At the r2SCAN with HSE06 band edges level, Mg incorporated on the Ga sublattice in CuAu-I Ga0.5Al0.5As shows a trap level E_t − E_v (1-/0) of 0.04 eV and a trap depth E_c − E_t (1-/0) of 1.80 eV.
According to r2SCAN with HSE06 band edges, P on Se's site in LiGeSe2 in P-1 (site 2i at 0.29 0.78 0.4) (remark: further charges may be stable) has a trap level E_t − E_v (1-/0) of 0.78 eV and a trap depth E_c − E_t (1-/0) of 1.29 eV.
At the HSE06 level, a SrSc2S4(101) slab in Pnma (S termination above ScS, from the bulk band edges) shows a valence band maximum below the vacuum level of 6.4 eV.
According to r2SCAN, a GaAl2P3(33-1) slab in Cc (GaAl2P3 termination above GaAl2P3, from the bulk band edges) has an electron affinity χ of 3.9 eV.